| crystal | symmetry | case | functional | remark | result |
|---|---|---|---|---|---|
| diamond cubic Si | Fd-3m | Au on Si's site next to B on Si's site, net spin 2 μB at charge 0 and 3 μB at charge -1 | HSE06 | the spin is unsure; the pair isn't bound at some charges | charge-state transition level (-1/0) referenced to the VBM 0.57 eV; charge-state transition level (-1/0) under the CBM 0.57 eV |
| baddeleyite-type HfO2 | - | Ba-N pair (Ba_{Hf}–N_{O}), minimum-energy configuration at every charge state | DD-r²SCAN | not checked against measurements | charge-state transition level (+2/+3) referenced to the VBM 1.50 eV; pressure derivative of the (+3/+2) level position above the valence-band maximum -11 meV/GPa; pressure coefficient of EC − ε(+3/+2) 18 meV/GPa |
| alpha-Al2O3 | R-3c | Si-H pair (Si_{Al}–H_{i}), spin magnetic moments of 0 and 1 μB in charge states +2 and +1, respectively | DD-r²SCAN | it has rearranged away from the named sites; one charge is never the lowest (negative U); the pair isn't bound at some charges | charge-state transition level (+1/+2) referenced to the VBM 6.85 eV; charge-state transition level (+1/+2) under the CBM 3.30 eV |
| In_S in free-standing monolayer 1T-HfS2 | - | - | dielectric-dependent range-separated hybrid r²SCAN | such values missed their lab check | charge-state transition level (+1/+2) referenced to the VBM 1.70 eV; charge-state transition level (+1/+2) under the CBM 1.36 eV; (+2/+1) charge transition level relative to the vacuum level -5.80 eV |